amorphous SiO2 surface carrying 4.1 × 10¹⁴ OH/cm², band of the symmetric C-H stretch of CH2 bonded to C and O (mixed with the symmetric C-H stretch of CH3 bonded to C; one mode per cell) at the reacting site after the step O-H* + SiMe3(OEt) → O-SiMe2(OEt)* + CH4, lateral cell size 1.5 nm² by r²SCAN+rVV10 (remark: such values missed their lab check in r2SCAN+rVV10; one small patch, and a learned potential made the glass; the product may have lower forms) → harmonic wavenumber 3021 cm-1, anharmonic wavenumber (Morse estimate) 2894 cm-1, harmonic wavenumber with D in place of H 2200 cm-1